HSE run on GaAl3Sb2As2 (Amm2) finished: density = 4.346 g/cm³, mean distance to the nearest neighbour = 2.534 Å, lattice constant a = 4.189 Å, lattice constant b = 8.375 Å, lattice constant c = 11.85 Å, mean distance from Sb to its 4 nearest neighbours = 2.629 Å
r²SCAN run on LaY3N4 (Pm-3m) finished: density = 6.081 g/cm³, mean distance to the nearest neighbour = 2.507 Å, lattice constant a = 5.014 Å, mean distance from La to its 6 nearest neighbours = 2.507 Å, mean distance from Y to its 6 nearest neighbours = 2.507 Å
r²SCAN run on CaPb2SnS4 (P2/m) finished: density = 5.737 g/cm³, mean distance to the nearest neighbour = 2.907 Å, lattice constant a = 7.204 Å, lattice constant b = 4.146 Å, lattice constant c = 7.204 Å, β of the conventional cell = 109.3 °
r²SCAN run on Ta2V3Re6Si (Amm2) finished: density = 15.77 g/cm³, mean distance to the nearest neighbour = 2.639 Å, lattice constant a = 6.162 Å, lattice constant b = 4.343 Å, lattice constant c = 13.07 Å, mean distance from V to its 8 nearest neighbours = 2.661 Å